Calculated properties

Calculations on a (010) slab of CdSbO2Cl (space group P21/m, no. 11) (10.0 Å film) with GGA-PBEsol yield a specific surface energy of 0.53 J m⁻².